Computed values

| Formula | Space group | System | Functional | Remark | Result |
|---|---|---|---|---|---|
| Si3N4 on the polar faces of GaN | - | N atom (bonded to 1 H at 1.02 Å and 2 Si at 1.75 to 1.89 Å; 3.5 Å from the defect's centre; 1.9 Å into the amorphous Si3N4 from the interface at the N face (000-1) of GaN) at an N vacancy (charge -1; 5.3 Å into the amorphous Si3N4 from the interface at the N face (000-1) of GaN) in a stack | r2SCAN ΔSCF on HSE06 geometries | atoms' shifts narrowly missed their lab check; one small model of the interface | N 1s CLS vs. the same atom with the defect absent -0.71 eV |
| Sb in place of one Ti atom 4.6 Å below the Si/Ti-terminated C54-TiSi2(131) surface | - | axes a < b < c | RPBE on rescaled rev-vdW-DF2 geometries | the same calculation in rev-vdW-DF2 missed its lab check on pure metals | substitutional impurity formation energy (μ_Sb set by gaseous SbH3 minus 3/2 H2, μ_Ti by bulk solid Ti) 3.47 eV |
| stack of two α-In2Se3-type In2S3 quintuple layers in the AcBbA BcCaB configuration with their tetrahedrally coordinated sides toward the van der Waals gap | - | at -4% biaxial strain, sites lettered from the bottom, anions in capitals | HSE06 on r2SCAN+rVV10 geometries | not checked against measurements; a layer's own planes slip at some shifts, so it may keep its form only by symmetry | mean on-site electrostatic potential of the top layer with respect to that of the bottom layer 3.3 mV |
| amorphous SiO2 surface with 4.1 OH groups per nm² | - | band of the bend of OH bonded to Si (the 3rd highest in wavenumber of 3 such; one mode per cell) at the reacting site before the step O-H* + O-Si(nPr)Cl2* → (O)2Si(nPr)Cl* + HCl (earlier: Si(nPr)Cl3 binds at O-H and loses Cl as HCl), 1.5 nm² cell | r2SCAN+rVV10 | such values missed their lab check in r2SCAN+rVV10; one small patch, and a learned potential made the glass | vibrational frequency in the harmonic approximation 886 cm-1 |
| hydroxylated α-Al2O3(0001) with 15.3 bridging OH per nm² | - | reaction O-H* + Al(iPr)3 → O-Al(iPr)2* + C3H8 (first ligand exchange), 1.37 nm² cell | HSE06-D3(BJ)//r2SCAN+rVV10 | - | calculated electronic gap of the thin slab model with its surface states prior to the reaction step 5.65 eV; vacuum-referenced highest occupied level of the unreacted slab -6.32 eV; slab ε_LUMO referenced to the vacuum level (before reaction) -0.67 eV; calculated energy gap of the reacted thin slab including surface states once any gaseous product has left 4.66 eV; highest occupied level of the slab relative to the vacuum level after the reaction and removal of any gaseous product -5.77 eV; post-reaction slab LUMO (vs. vacuum, any volatile product removed) -1.10 eV |
| OH⁻-induced splitting of HfF3-OHf(OH)3 (HfO2 model cluster) at its Hf–O bond under aqueous conditions | - | 3 further explicit waters, etchant at 1 mol/L, hydrolysis | ωB97M-V/C-PCM//B3LYP-D4 | this method missed its lab check; the change with temperature is unreliable; the metal has fewer neighbors than in many solids, so may react far more easily than its film; the metal may hold too few waters; ωB97M-V's barriers on metals are below measured ones; forms with a further bridge, which can be much lower, were left out | log10 k (Eyring, per bond, k in s⁻¹, 80 °C, 1 M etchant) 1.1 |
| a-InGaO (In:Ga = 1:2) | - | O atom (bonded to 1 In and 2 Ga at 1.83 to 2.14 Å) (the lower in coupling of 2 such), defect-free, quenched sample 8 | HSE06 on r2SCAN geometries | such values missed their lab check; a learned potential made the glass | NQCC C_Q for ¹⁷O 5.77 MHz |
| isolated Pd adatom on TiN(111) with O adsorbed at full coverage on the would-be N sites of the next layer | - | - | r2SCAN+rVV10 | this method missed its lab check on metal adatoms; an idealized termination | E_ad, free-atom reference (negative for exothermic adsorption) -1.826 eV |
| gaseous Hg2I4 in the saturated vapor over solid HgI2 | - | layered structure, space group P42/nmc, 2 formula units per primitive cell | r2SCAN-D4//rev-vdW-DF2 | the same calculation in rev-vdW-DF2 missed its lab check on differences between like compounds; melting and decomposition are ignored; the volume may be wrong, to judge by measurements | equilibrium mole fraction at the temperature corresponding to a vapor pressure of 1 mmHg 9e-05 |
| H transfer to the surface (N(CH3)2* → CH3NCH2* + H*) on the Al-terminated Al3Ta(110) slab with a preadsorbed O layer of 8.6 atoms nm⁻² | - | 1.4 nm² cell | RPBE//rev-vdW-DF2 | the surface itself rearranges; the layer rearranges into a lower form than its reference; the layer has a lower arrangement that the search missed; counts from the reactant's rearranged layer; the search may have missed a lower arrangement of the layer | forward activation barrier from the adsorbed reactant 1.66 eV |
| adsorbate-free Ge(100) reconstructed p(2×2) with buckled dimers | - | reaction AlMe2* → AlMe* + Me* (further dissociation; following AlMe3 → AlMe2* + Me*; the grafted Al is bonded to two Ge of the surface), 1.28 nm² cell | HSE06-D3(BJ)//r2SCAN+rVV10 | not checked against measurements | ΔE_rxn -0.23 eV; best-site reaction energy to the product, among the sites sampled -0.60 eV |
| rutile GeO2 | - | Ga atom occupying a Ge lattice site, charge 0, spin 1/2, about Cs symmetry, nucleus: O with 3 Ge at 1.87 to 1.93 Å, 2.6 Å from the atom with the most spin, mean of 2 alike | HSE06 | - | ¹⁷O A_iso -2.33 MHz; ¹⁷O dipolar hyperfine coupling T (A∥ = a_iso + 2T) -5.05 MHz; C_Q(¹⁷O) 7.51 MHz; quadrupole asymmetry parameter 0.05; integrated spin magnetization in the atom's Voronoi volume 0.024 electrons; atomic s spin population ρ_s (PAW sphere) 0.001 electrons |
| gas-phase ligand exchange MoCp2Cl2 + AlCl3 → MoCpCl3 + AlCpCl2 | - | - | r2SCAN-D4//ωB97X-D3(BJ) | not checked against measurements; spin-contaminated | H(TS) − ΣH(isolated starting reactants) at 298 K for step 2 of 2 on the singlet path 59.8 kJ/mol |
| CH3CH(CH3)NH* → CH3CH(CH3)N* + H* on Co/Si-terminated CoSi2(110) | - | - | rev-vdW-DF2 | this method missed its lab check | forward activation barrier from the adsorbed reactant 1.10 eV |
| gas-phase dissociative ionization e⁻ + PMe2(tBu) → PMe2 + tBu⁺ + 2 e⁻ | - | - | PBE0-D3(BJ)//ωB97X-D3(BJ) | not checked against measurements | thermodynamic threshold energy at 0 K 9.35 eV |
| Si(100)-(2×1), with one OH and one H on each dimer, and every OH on the same side of the row | - | N atom (in a molecule with no bond to the surface; bonded to 3 H; accepting an H bond from O, donating an H bond to O) of intact adsorbed NH3, coverage 0.85 per nm² | PBEsol ΔSCF on r2SCAN+rVV10 geometries | not checked against measurements; the surface is metastable, as it has a lower form | N 1s XPS peak shift in binding energy, referenced to N with 3 bonded H neighbours in NH3 vapour -1.40 eV |
| O diffusion along the coincidence interface of Cu(111) with β-Si3N4(0001) | - | matched at 9:1 surface cells, rotated by 0°, Si3N4 strained by -0.3% and -0.3% | PBEsol | the same calculation in r2SCAN missed its lab check; an idealized interface | energy of O in the substitutional position above its ground-state configuration there 0.22 eV; relative stability of the O interstitial (energy above the lowest-energy O state there) 0.00 eV |
| (-111) surface of monoclinic ZrO2, hydroxylated with 4.5 bridging OH per nm² | - | reaction O-H* + ZnEt2 → O-ZnEt* + C2H6 (first ligand exchange), 1.33 nm² cell | transition-state theory on HSE06-D3(BJ)//r2SCAN+rVV10 | r2SCAN+rVV10 missed its lab check on barriers; a higher saddle may lie on the way; a lower path may exist | log10 of the rate constant (s⁻¹) for reaction from the adsorbed state at 100 °C -2.1; log10 of the rate constant (s⁻¹) for reaction from the adsorbed state at 200 °C 0.9; log10 of the rate constant (s⁻¹) for reaction from the adsorbed state at 300 °C 2.9; log10 of the rate constant (s⁻¹) for reaction from the adsorbed state at 400 °C 4.3 |
| 2H-S2W | P6_3/mmc, No. 194 | N atom occupying a S lattice site next to a S vacancy, 2H polytype, at the measured lattice, charge +1, C3v symmetry, local vibrational mode: the highest of 2, 2-fold degenerate | HSE06 | - | vibrational frequency in the harmonic approximation 759 cm-1 |
| lanthanum-doped ZrO2 in the polar Pca2_1 phase, La on 6.25% of cation sites with compensating V_O on 1.56% of O sites | - | clamped to the polar phase's (111) plane at +2% biaxial strain, in its own lowest orientation, one quasi-random Zr30La2O63 cell | r2SCAN+rVV10 | not checked against measurements | energy referenced to the polar Pca21 film 0.0 meV per formula unit |
| NbSi2 | P6_222, No. 180 | vacancy-mediated Na diffusion, on Si's site, paired with a vacancy of Si | RPBE on r2SCAN geometries | not checked against measurements | vacancy–solute binding energy, positive for attraction 0.69 eV |
| (Al, P):HfO2, antipolar orthorhombic Pbca, Al/(all cations) = 3.12%, P/(all cations) = 3.12% | - | stress-free, one quasi-random Hf30AlPO64 cell | r²SCAN | not checked against measurements | minimum pseudocubic lattice parameter 5.002 Å; intermediate pseudocubic lattice parameter 5.066 Å; longest pseudocubic lattice parameter 5.224 Å |
| the reaction SiHCl3* → SiHCl2* + Cl* on Si-terminated Mo3Si(110) precovered with 7.4 Br per nm² | - | 1.35 nm² cell | harmonic transition-state theory on RPBE//rev-vdW-DF2 | an adsorbed state may be short-lived; the barrier may be too high, as the path starts above the reactants' lowest state; the layer rearranges into a higher form than its reference, and a lower one may exist; a lower path may have been missed | common logarithm of the rate constant of the back reaction in s⁻¹ per site, at 300 °C and unit coverages 10.2 |
| HF2⁻/NH4⁺ etching of the Ge-H bond of the Ge(SiH3)3-H cluster (model for SiGe) in water | - | 3 further explicit waters, etchant at 1 mol/L, its parts already together, direct path with no adduct | LC-ωPBE-D3(BJ)/SMD//B3LYP-D4 | this method missed its lab check | G(reactant complex) − G(separated reactants) at 25 °C 22.2 kJ/mol; Gibbs energy of the transition state relative to the separated reactants (2 Ge-F bonds form, Ge-H breaks and H transfer, 25 °C) 139.4 kJ/mol; product-complex free energy at 25 °C, referenced to the free reactants 26.2 kJ/mol |
| the reaction CH2* → CH* + H* on Al/Ir-terminated IrAl(110) precovered with 5.9 Al(CH3) per nm² | - | 1.02 nm² cell | harmonic transition-state theory on rev-vdW-DF2 | this method missed its lab check on clean surfaces' barriers; the layer rearranges into a higher form than its reference, and a lower one may exist; may be too fast, as any rise to the separated fragments isn't counted | log10 of the rate constant of the forward reaction in s⁻¹ at 200 °C 6.1; log10 of the rate constant of the forward reaction in s⁻¹ at 300 °C 7.4; log10 of the rate constant of the forward reaction in s⁻¹ at 400 °C 8.3 |
| supported Sb_2 cluster on bare GaAs(110) | - | lowest form found, unreacted with the surface | HSE06+D3(BJ)//r2SCAN+rVV10 | the same calculation in r2SCAN+rVV10 missed its lab check | per-atom dissociation energy of the supported cluster into isolated adatoms 0.46 eV; E_(N−1) + E_1 − E_N (adsorbed clusters and isolated adatom) 0.91 eV; average binding energy per atom of the supported cluster, free-atom reference (positive = bound) 2.53 eV |
| Langmuir–Hinshelwood step cyclo[CCCH2CH2CCHCH2CH](a) + O(a) → cyclo[CCCH2CH2CCCH2CH](a) + OH(a) over Ir(100) | - | - | rev-vdW-DF2 | not checked against measurements | reaction energy with each species adsorbed separately -0.59 eV |
| IrO2 | P4_2/mnm, No. 136 | interstitial N, most stable site, N takes a site of O and pushes that atom out, N next to 1 O, host O displaced off the lattice sites, N taken from NH3 with release of H2 | r²SCAN | not checked against measurements | heat of solution without zero-point correction 5.05 eV; ZPE-corrected solution energy 4.67 eV |
| Si0.5Ge0.5(001)/SiO2 interface with Si0.5Ge0.5 pseudomorphically strained to Si | - | Si dangling bond (backed by two Si and one Ge, a model of the Pb1 centre) near the interface, 1.0 Å into the Si0.5Ge0.5 from interface 1, total charge 0, reaction: Si-H → bare Si + H on a nearby anion | r²SCAN | one path at one site in one model; the same calculation in HSE06 missed its lab check | energy barrier from the initial state to the transition state 2.67 eV; activation energy of the reverse reaction 0.20 eV; reaction energy (negative = exothermic) 2.47 eV |
| sixfold-coordinated site on the α-AlF3 (01-12) surface | - | ligand transfer F* + Al(CH3)3 → CH3* + AlF(CH3)2, which hands CH3 to a top Al atom (originally bonded to 6 F; already with 1 CH3 in place of as many F), 1.92 nm² cell | ωB97M-V//r2SCAN+rVV10 | not checked against measurements; the ligand ends on another atom | energy of reaction between the separated reactants and the separated products 0.71 eV |
| hexagonal La2O3 | - | O self-interstitial next to the O self-interstitial, charge -2, at a 6-fold site of O, C1 symmetry, local vibrational mode: the 2nd highest of 6, mostly of atoms other than the defect's O and O | r²SCAN | - | share of the mode's kinetic energy (on an O 2.65 Å from the defect's O, the 4th highest in share of 4 such) 0.02 |
| interstitial H in amorphous In-Ga-Zn oxide (In:Ga:Zn = 2:1:2) | - | mean over 3 sites with 1 In + 2 Zn around the hydroxyl's O | HSE06 | a learned potential made the glass; not checked against measurements | lowest single-step proton hopping barrier between O atoms, charge state +1 0.89 eV |